Simulation summary

Q: What does HSE06 on r²SCAN geometries give for Be on Ga's site at the Ga core of the Frank partial of vacancy type in GaAs (F-43m) (Burgers vector 1/3⟨111⟩, line along ⟨110⟩, fault plane (111), lowest core structure found, one defect per 16.0 Å of line) (remark: the same calculation in r2SCAN missed its lab check in Si; includes the potential of a charged line, which depends on the cell)?
A: The defect–dislocation binding energy for q = -1, positive for attraction is 0.14 eV.

Q: What does r2SCAN give for Mg substituting for Si at an undissociated screw dislocation in SiC (F-43m) (Burgers vector 1/2⟨110⟩, line along ⟨110⟩, core structure: glide set, reconstructed with a double period, one defect per 12.3 Å of line) (remark: this method missed its lab check in Si)?
A: The defect–dislocation interaction energy at E_F = E_g/2 above the VBM, attraction counted as positive, charge 0 at the core and -1 in bulk is 1.89 eV, the defect–dislocation binding energy for q = 0, positive for attraction is 2.22 eV, the defect–dislocation binding energy for q = -1, positive for attraction is 1.85 eV and the defect–dislocation binding energy for q = -2, positive for attraction is 1.27 eV.